| Compound | Symmetry | Method | Direct absorption edge (α = 1 μm⁻¹) [eV] | Computed onset energy in excess of the band gap E_g [eV] | Direct absorption edge (α = 10 μm⁻¹) [eV] | Direct absorption coefficient at 589 nm [per μm] | Limiting efficiency of a 0.5-micrometre-thick solar cell based on the direct absorption spectrum [%] |
|---|---|---|---|---|---|---|---|
| CsBi(CO3)2 | C2/c | r2SCAN shifted to the HSE06 gap | 5.86 | 0.10 | 6.17 | 0.00 | 0.0 |